Computed values

compound, space group, theory, ρ × λ (worst axis) [×10⁻¹⁶ Ω m²]
orthorhombic YPdZn2, Cmcm, r²SCAN, 18.4